Within r²SCAN, orthorhombic SrPtGa3 (Cmcm) is found to have an optical dielectric constant (real part, 633 nm) of -7.3 and a dielectric loss factor ε″ at 633 nm wavelength of 23.

hexagonal YPdSb (P6_3mc) was studied in r²SCAN, where its Y 4d orbital occupancy per atom equals 2.1, its DOS-weighted average of E − EF over occupied Y 4d states equals -3.21 eV, its Pd 4d orbital occupancy per atom equals 9.4, its DOS-weighted average of E − EF over occupied Pd 4d states equals -3.83 eV, its Sb 5s orbital occupancy per atom equals 1.5 and its DOS-weighted average of E − EF over occupied Sb 5s states equals -10.58 eV.

orthorhombic CaV2O5 (Cmcm) was studied in r2SCAN+U, where its calculated smallest direct gap equals 1.93 eV.

CsCl-type TmAu was studied in r²SCAN, where its DOS at EF equals 0.46 per eV per atom.